DFT results

Crystal  Method  Remark  Result
reaction RhCp(CO)* → Rh(CO)* + (Cp)* on Rh(100)  harmonic transition-state theory on optB88-vdW//rev-vdW-DF2  the same calculation in rev-vdW-DF2 missed its lab check on barriers; a ligand is bound by another atom than usual; an adsorbate's ring lies on the surface, and has nearly left its metal  lg(k$_{fwd}$/s⁻¹) at 200 °C 7.5; lg(k$_{fwd}$/s⁻¹) at 300 °C 8.5; lg(k$_{fwd}$/s⁻¹) at 400 °C 9.3
the reaction CH3CHCH* → CH2CHCH* + H* on Ir(100)  harmonic transition-state theory on RPBE//rev-vdW-DF2  -  lg(k$_{fwd}$/s⁻¹) at 200 °C 7.3; lg(k$_{fwd}$/s⁻¹) at 300 °C 8.2; lg(k$_{fwd}$/s⁻¹) at 400 °C 8.8; log10(k$_{rev}$/s⁻¹) at 300 °C, per site at unit coverages 4.4